- tetragonal (P42/nmc) ZrO2 with Ge on 6.25% of the cation sites, stress-free, one quasi-random Zr30Ge2O64 cell: r2SCAN+rVV10 (remark: this method missed its lab check) mean static permittivity (at fixed strain) 39.3, lowest principal static permittivity (at fixed strain) 19.4, middle principal static permittivity (at fixed strain) 48.3, highest principal static permittivity (at fixed strain) 50.4
- H-containing amorphous SiBCN (8 at.% H, simulated as Si28B24N54C8H10), reaction Si-N + H2O → Si-OH + H-N of one molecule with one Si-N bond, one typical scissile bond (1.72 Å), attack at Si bearing 3 N and 1 C, leaving-group N attached to 1 B and 2 Si at 108° and 117° to the scissile bond: r2SCAN on r2SCAN+rVV10 geometries (remark: barely checked against measurements; the glass is a bond-switching model; other bonds change too; this glass's gap and easiest reactions may be those of defects; probably about 0.2 eV too low, to judge by coupled cluster on molecules; includes the molecule's move from another atom, where it may react more easily; the attacked bond doesn't fully break) activation barrier (from the molecule's lowest state beside the bond) 1.37 eV
- amorphous HfO2 and amorphous SiO2 between TiN(001) electrodes with 1.7 more O per nm², O atom (bonded to 4 Hf at 2.08 to 2.49 Å; 3.6 Å from the defect's centre; 4.1 Å into the amorphous HfO2 from the electrode's outer plane) at interstitial N (2.1 Å into the amorphous HfO2 from the electrode's outer plane) in a stack: r2SCAN ΔSCF (remark: atoms' shifts narrowly missed their lab check; one small model of the interface; includes a wider rearrangement of the stack; the oxide's binding energies are probably too high) core-level O 1s binding energy (from the Fermi level, calibrated to one measured line) 530.87 eV
- diamond cubic Si [Fd-3m], C on Si's site next to interstitial F, charge +1, C1 but nearly Cs symmetry, local vibrational mode: the highest of 4, mainly a stretch of Si-C: HSE06 at r2SCAN's lattice harmonic wavenumber (64-site cell, one k-point) 668 cm-1
- isolated neutral O–P atom pair, in the lowest electronic state located: scalar-relativistic r2SCAN energy of the next electron configuration found above the lowest (0.125 Å apart) 0.66 eV, energy of the next electron configuration found above the lowest (0.15 Å apart) 0.35 eV, energy of the next electron configuration found above the lowest (0.7 Å apart) 0.92 eV
- bulk AlF3 [R-3c], etch reaction AlF3(s) + 3 Hhfac(g) → Al(hfac)3(g) + 3 HF(g): RPBE//r2SCAN+rVV10 (remark: only r2SCAN+rVV10 has a lab check's verdict) overall reaction energy per atom removed 1.35 eV
- wurtzite GaN doped with 41.7% Sc on the cation sites, fully relaxed Ga28Sc20N48 supercell, one special quasi-random structure: HSE06 (remark: the same calculation in r2SCAN+rVV10 missed its lab check) optical permittivity perpendicular to c 5.41, optical permittivity along c 5.58
- dissociation of adsorbed SiClCH2CHCH2 into SiCH2CHCH2* and Cl* on Si-terminated NiSi2(111): optB88-vdW//rev-vdW-DF2 (remark: the same calculation in rev-vdW-DF2 missed its lab check) activation barrier from the adsorbed reactant 0.57 eV
- alpha-quartz silicon(IV) oxide, B_{Si}-Mg_{Si} complex, charge 0, spin 1/2, about C1 symmetry, nucleus: O with 1 O at 1.33 Å and 1 Si at 1.72 Å, 1.33 Å from the atom with the most spin: HSE06 net p spin on the atom (in its PAW sphere) 0.268 electrons
- gaseous PbOF, name: fluorooxolead: B2GP-PLYP-D3(BJ)//ωB97X-D3(BJ) (remark: not checked against measurements) vertical ionization energy 10.63 eV, vertical electron affinity 2.76 eV, adiabatic electron affinity 3.04 eV, anion vertical detachment energy 3.43 eV
- the reaction HCO* → CH* + O* on Mo/N-terminated β-Mo2N(001): RPBE//rev-vdW-DF2 activation barrier from the adsorbed reactant 1.04 eV
- clean (-111)-oriented monoclinic ZrO2 surface, C atom (bonded to 2 H, N and C, and to Zr of the surface) of intact adsorbed Hf(NEtMe)4, coverage 0.75 × 10¹⁴ cm⁻²: HSE06 ΔSCF on r2SCAN+rVV10 geometries (remark: its lab check passed, but had no case like this) core-level C 1s binding energy (from the vacuum level of the adsorbate-free surface, calibrated to one measured line) 290.79 eV